DFT results

Calculations on GdNi4Al (Cmmm) with DFT (r2SCAN) yield a bulk modulus of 149 GPa.
With r2SCAN+rVV10, we obtain for AsTe2 (C2, monoclinic) a volume of 31.7 Å³/atom.
Calculations on lutetium pyrosilicate (Lu2Si2O7) (Fd-3m, cubic) with DFT (r2SCAN) yield a net magnetic moment of 0.00 μB/atom.
Calculations on V4Ti2C5 (P3112, trigonal) with DFT (r2SCAN) yield a net magnetic moment of 0.00 μB/atom.